Simulation summary

| Crystal | Case | Method | Remark | Result |
|---|---|---|---|---|
| pristine TiN(100) | surface Ti atom (bonded to 5 N and H, and to Si of the adsorbate; 0.1 Å below the adsorbate-free surface's top heavy atom) beside the adsorbed product of the step SiH3(NiPr2) → SiH3* + NiPr2*, θ = 0.86 nm⁻² | r²SCAN+rVV10 | the product may have lower forms | smallest bond length d(Ti–N) 2.07 Å; d_max(Ti–N) 2.13 Å; Ti–H bond length 2.07 Å; substrate–adsorbate bond distance d(Ti–Si) 3.03 Å |
| amorphous Ta2O5 surface with OH at an areal density of 4.7 nm⁻² | Ti atom (in C4H12N2Ti; bonded to 2 N, and to 3 O of the surface) of the adsorbed product of the step O-H* + O-Ti(NMe2)3* → (O)2Ti(NMe2)2* + HNMe2 (earlier: Ti(NMe2)4 binds at O-H and loses NMe2 as HNMe2), θ = 0.79 nm⁻² | r²SCAN+rVV10 | one small patch, and a learned potential made the glass; the surface is metastable, as it has a lower form; the product may have lower forms | smallest bond length d(Ti–N) 1.88 Å; d_max(Ti–N) 1.89 Å; minimum Ti–O bond distance to the substrate 1.84 Å; longest Ti–O(surf) bond length 2.30 Å; perpendicular height above the outermost heavy atom of the adsorbate-free substrate -0.9 Å |